Calculated properties

We ran PBEsol on the molybdenum nitride MoN in #194 (at 4.5 GPa) and found that its electronic density of states near the Fermi level (within about 0.2 eV) is 0.373 states/eV per atom.

We ran HSE06 on the lanthanum zirconium cobalt silicide LaZrCo2Si2 in #164 (-3% biaxial strain in the (0001) plane) and found that its electronic density of states near the Fermi level (within about 0.2 eV) is 0.621 states/eV per atom, its strain energy per atom is 25.69 meV per atom and its average in-plane normal stress (+ tensile, − compressive) is -7.732 GPa.